Calculations on a silicon substitutional on hafnium (Si_{Hf}) in m-HfO2 (total magnetization (μB): 1 for q = +1, 0 for q = 0) with r²SCAN (remark: the host also self-traps holes; such energies were too low in their lab check) yield a vertical photoionization energy (hole release from charge +1) of 1.39 eV.